First-principles data

We ran RPBE//rev-vdW-DF2 on the reaction Mo(C6H6)2* → Mo(C6H6)* + C6H6* on Mo(321) precovered with 10.8 NH per nm² (1.67 nm² cell) (remark: a lower path may have been missed) and found that its transition-state energy relative to the gas-phase reactant is 2.61 eV.
When the reaction Rh(CH2CHCHCH2)(Cp)* → Rh(CH2CHCCH2)(Cp)* + H* on Rh(111) precovered with 1.9 (Cp) per nm² (1.57 nm² cell) is calculated with r2SCAN+rVV10//rev-vdW-DF2 (remark: the same calculation in rev-vdW-DF2 missed its lab check on clean surfaces' barriers; DFT didn't follow the whole path; the slab's lower magnetic state isn't used), the transition-state energy relative to the gas-phase reactant is -1.45 eV.
We ran RPBE//rev-vdW-DF2 on the reaction HCHO* → CH2* + O* on Ru(0001) precovered with 1.3 PhEt per nm² (1.59 nm² cell, PhEt: ethylbenzene) (remark: any barrier to entering the layer is left out) and found that its transition-state energy relative to the gas-phase reactant is 0.36 eV.
When the reaction Co(tmeda)Cl2* → Co(tmeda)Cl* + Cl* on Si-terminated CoSi2(111) precovered with 6.1 Co per nm² (1.49 nm² cell, tmeda: tetramethylethylenediamine) is calculated with RPBE//rev-vdW-DF2 (remark: the saddle has no imaginary mode on a rigid slab), the transition-state energy relative to the gas-phase reactant is -0.45 eV.
We ran optB88-vdW//rev-vdW-DF2 on the dissociation of adsorbed HCOOH into adsorbed COOH and H on the Ir(211) surface precovered with 1.6 MeCp ligands per nm² (1.82 nm² cell) (remark: the same calculation in rev-vdW-DF2 missed its lab check on clean surfaces' barriers; any barrier to entering the layer is left out) and found that its transition-state energy relative to the gas-phase reactant is -0.91 eV.
We ran RPBE//rev-vdW-DF2 on SiHCl3(a) → SiCl3(a) + H(a) on Si-terminated t-WSi2(112) predosed to a coverage of 8.0 Cl atoms/nm² (1.24 nm² cell) (remark: the surface itself rearranges; counts from the reactant's rearranged layer; the top may be too high, as its layer is in a higher form than the reactant's; may include a further rebuilding of the surface) and found that its transition-state energy relative to the gas-phase reactant is 4.41 eV.
When loss of one Cl from surface-bound AlCpCl2, with AlCpCl and Cl both left adsorbed, on Al/Ru-terminated RuAl(110) is calculated with optB88-vdW//rev-vdW-DF2 (remark: the same calculation in rev-vdW-DF2 missed its lab check; the top lies below the separated reactants or products), the transition-state energy relative to the gas-phase reactant is -3.03 eV.
We ran optB88-vdW//rev-vdW-DF2 on Si3H8* dissociation to SiH3SiH2SiH2* and H* on the Co/Si-terminated CoSi(100) surface at a preadsorbed CO coverage of 3.4 nm⁻² (1.17 nm² cell) (remark: the same calculation in rev-vdW-DF2 missed its lab check on clean surfaces' barriers) and found that its transition-state energy relative to the gas-phase reactant is -2.07 eV.
We ran optB88-vdW//rev-vdW-DF2 on the reaction CH4* → CH3* + H* on Si-terminated tetragonal MoSi2(112) precovered with 6.5 CH3 per nm² (1.24 nm² cell) (remark: the same calculation in rev-vdW-DF2 missed its lab check on clean surfaces' barriers; the layer has a lower arrangement that the search missed; the surface itself rearranges; may include a further rebuilding of the surface) and found that its transition-state energy relative to the gas-phase reactant is 1.93 eV and its ΔEa,app (covered − clean), with gas-phase reference states is 0.56 eV.
When MoBr4* dissociation to MoBr3* + Br* over Si-precovered, Si-terminated Mo3Si(110) (8.9 adatoms/nm²) (1.35 nm² cell) is calculated with rev-vdW-DF2 (remark: this method missed its lab check on clean surfaces' barriers; the saddle has no imaginary mode on a rigid slab), the transition-state energy relative to the gas-phase reactant is -2.61 eV.
When the reaction Ni(tmeda)Cl2* → Ni(tmeda)Cl* + Cl* on Ni/Si-terminated NiSi(111) precovered with 5.2 Cl per nm² (1.54 nm² cell, tmeda: tetramethylethylenediamine) is calculated with r2SCAN+rVV10//rev-vdW-DF2 (remark: the same calculation in rev-vdW-DF2 missed its lab check on clean surfaces' barriers; the layer rearranges into a higher form than its reference, and a lower one may exist; the search may have missed a lower arrangement of the layer; any barrier to entering the layer is left out; may be bound too weakly, as this method favours another spin; the top lies below the separated reactants or products), the transition-state energy relative to the gas-phase reactant is -1.00 eV.
We ran RPBE//rev-vdW-DF2 on the reaction NiCp(NO)* → Ni(NO)* + (Cp)* on Ni-terminated δ-Ni2Si(100) (axes b < a < c) precovered with 4.8 I per nm² (1.05 nm² cell) (remark: the saddle has no imaginary mode on a rigid slab) and found that its transition-state energy relative to the gas-phase reactant is 1.67 eV.